β-Ga2O3:Cl (C2/m) with [Cl] = 3.2×10²¹ cm⁻³ (5.56% of the O sites), periodic array of neutral dopants, site beside 3 Ga (1 of them tetrahedral), at the undoped r2SCAN lattice, no spin-orbit coupling | LAK on r2SCAN geometries (remark: the same calculation in HSE06 missed its lab check) | theoretical change in Eg on adding as many electrons to the undoped host in jellium: -0.023 eV | blue shift of the absorption edge of the undoped host at the same electron concentration in jellium: 1.880 eV | optical effective mass of the undoped host with the same number of electrons added in a jellium background: 0.585 m_e | unscreened ħω_p (undoped host, same electron count, jellium background): 2.73 eV
S-site-doped 2H-MoS2 (P63/mmc) with an atomic ratio As/(S + As) of 1% (3.7×10²⁰ cm⁻³), bulk layered crystal, periodic array of neutral dopants, at the undoped r2SCAN+rVV10 lattice, no spin-orbit coupling | LAK on r2SCAN+rVV10 geometries (remark: the same calculation in HSE06 missed its lab check) | theoretical bandgap shift of the undoped host with the same number of holes and a uniform compensating background: 0.002 eV | optical mass of the pristine host at the same hole density with compensating jellium: 0.781 m_e | unscreened plasma energy of the undoped host at the same hole concentration with a jellium background: 0.807 eV
As-substituted 3C-SiC (F-43m, 1.56% of the C sublattice, dopant concentration 7.6×10²⁰ cm⁻³), periodic array of neutral dopants, at the undoped r2SCAN lattice, no spin-orbit coupling | HSE06 on r2SCAN geometries (remark: this method missed its lab check) | theoretical change in Eg on adding as many electrons to the undoped host in jellium: -0.034 eV | optical effective mass of the undoped host with the same number of electrons added in a jellium background: 0.332 m_e | unscreened ħω_p (undoped host, same electron count, jellium background): 1.77 eV
SiGe (F-43m) with P on 0.926% of the Si sites (2.2×10²⁰ cm⁻³), ordered alloy, periodic array of neutral dopants, at the undoped r2SCAN lattice, no spin-orbit coupling | DFT-r2SCAN (remark: the same calculation in HSE06 missed its lab check) | theoretical change in Eg on adding as many electrons to the undoped host in jellium: -0.002 eV | optical effective mass of the undoped host with the same number of electrons added in a jellium background: 0.315 m_e | unscreened ħω_p (undoped host, same electron count, jellium background): 0.974 eV
Nb-doped 2H-WSe2 (P63/mmc, 12.5% of W sites substituted, 2.0×10²¹ cm⁻³), bulk layered crystal, periodic array of neutral dopants, at the undoped r2SCAN+rVV10 lattice, no spin-orbit coupling | TASK on r2SCAN+rVV10 geometries (remark: the same calculation in HSE06 missed its lab check) | theoretical bandgap shift of the undoped host with the same number of holes and a uniform compensating background: 0.008 eV
4H-SiC (P63mc) doped with arsenic to 1.0×10²¹ cm⁻³ (2.08% of the carbon sites), periodic array of neutral dopants, site beside 4 Si (hexagonal), at the undoped r2SCAN lattice, site symmetry 3m, no spin-orbit coupling | TASK on r2SCAN geometries (remark: the same calculation in HSE06 missed its lab check; another form is close in energy, and other methods may prefer it) | theoretical change in Eg on adding as many electrons to the undoped host in jellium: -0.026 eV | optical effective mass of the undoped host with the same number of electrons added in a jellium background: 0.417 m_e | unscreened ħω_p (undoped host, same electron count, jellium background): 1.83 eV
4H-SiC (P63mc) at a substitutional Sb doping level of 7.6×10²⁰/cm³ (1.56% of C lattice sites), periodic array of neutral dopants, site beside 4 Si (hexagonal), at the undoped r2SCAN lattice, site symmetry 3m, no spin-orbit coupling | TASK on r2SCAN geometries (remark: the same calculation in HSE06 missed its lab check; another form is close in energy, and other methods may prefer it) | theoretical change in Eg on adding as many electrons to the undoped host in jellium: -0.020 eV | optical effective mass of the undoped host with the same number of electrons added in a jellium background: 0.407 m_e | unscreened ħω_p (undoped host, same electron count, jellium background): 1.60 eV
W-site-doped 2H-WS2 (P63/mmc) with an atomic ratio Nb/(W + Nb) of 2% (3.7×10²⁰ cm⁻³), bulk layered crystal, periodic array of neutral dopants, at the undoped r2SCAN+rVV10 lattice, no spin-orbit coupling | LAK on r2SCAN+rVV10 geometries (remark: the same calculation in HSE06 missed its lab check) | theoretical bandgap shift of the undoped host with the same number of holes and a uniform compensating background: 0.002 eV | optical mass of the pristine host at the same hole density with compensating jellium: 0.693 m_e | unscreened plasma energy of the undoped host at the same hole concentration with a jellium background: 0.856 eV
InGaZnO4 (R3m) with Zr on 11.1% of the Zn sites (1.4×10²¹ cm⁻³), crystal with Ga and Zn in separate layers, periodic array of neutral dopants, at the undoped r2SCAN lattice, no spin-orbit coupling | DFT-r2SCAN (remark: the same calculation in HSE06 missed its lab check) | theoretical change in Eg on adding as many electrons to the undoped host in jellium: -0.001 eV | blue shift of the absorption edge of the undoped host at the same electron concentration in jellium: 1.893 eV | optical effective mass of the undoped host with the same number of electrons added in a jellium background: 0.633 m_e | unscreened ħω_p (undoped host, same electron count, jellium background): 2.44 eV